According to optB88-vdW//rev-vdW-DF2, SiH<sub>4</sub>(ads) → SiH<sub>3</sub>(ads) + H(ads) on Si-terminated CoSi<sub>2</sub>(111) at a Cp precoverage of 2.7 nm⁻² (slab area 1.49 × 10⁻¹⁴ cm² per cell) (remark: not checked against measurements; the search may have missed a lower arrangement of the layer) has an energy of reaction with all species adsorbed separately of -0.71 eV.